With DFT (r2SCAN), we obtain for the (103) facet of CaFePH (P4/nmm, No. 129) a surface energy of 1.12 J/m².

With DFT (r2SCAN), we obtain for the (20$\bar{1}$) facet of Hf$_3$As (C2/c, No. 15) a surface energy of 1.96 J/m².

With r2SCAN+rVV10, we obtain for the (0001) facet of GaSiS$_3$ (P$\bar{3}$1m, No. 162) a surface energy of 0.14 J/m².

With DFT (r2SCAN), we obtain for the (010) facet of Mg$_4$CdAl$_3$Cr$_4$S$_{16}$ (P2/m, No. 10) a surface energy of 0.74 J/m².

With r2SCAN+rVV10, we obtain for the (201) facet of CuScTe$_2$ (C2/m, No. 12) a surface energy of 0.36 J/m².

With rev-vdW-DF2, we obtain for the (0001) facet of joséite-A (Bi$_4$TeS$_2$) a surface energy of 0.22 J/m².

Calculations on the (121) surface of Ba2InGaO5 (Imma) with DFT (r2SCAN) yield a surface energy of 1.11 J/m².

With r2SCAN+rVV10, we obtain for the (110) facet of K$_2$MgSnTe$_4$ (I$\bar{4}$2m, No. 121) a surface energy of 0.31 J/m².

With DFT (r2SCAN), we obtain for the (210) facet of ZnMn$_2$Se$_4$ (Fd$\bar{3}$m, No. 227) a surface energy of 0.50 J/m².

Calculations on the (201) surface of Sc4C5 (Pbam) with r2SCAN+rVV10 yield a surface energy of 1.35 J/m².

With DFT (r2SCAN), we obtain for the (10$\bar{1}$2) facet of GaHf$_4$N$_3$ (P6$_3$/mmc, No. 194) a surface energy of 2.17 J/m².

With r2SCAN+rVV10, we obtain for the (110) facet of Zr$_2$Pd (Fd$\bar{3}$m, No. 227) a surface energy of 2.01 J/m².

With DFT (r2SCAN), we obtain for the (02$\bar{1}$) facet of ordered NiGe$_{0.125}$Si$_{0.875}$ (P$\bar{1}$, No. 2) (treated as non-magnetic) a surface energy of 1.88 J/m².

Calculations on the (11-1) surface of Ba6La2Ga4O15 (Cc) with DFT (r2SCAN) yield a surface energy of 0.90 J/m².

With DFT (r2SCAN), we obtain for the (114) facet of Nb$_2$Mo (I4/mmm, No. 139) a surface energy of 2.76 J/m².

With DFT (r2SCAN), we obtain for the (103) facet of BaRh$_2$P$_2$ (I4/mmm, No. 139) a surface energy of 0.80 J/m².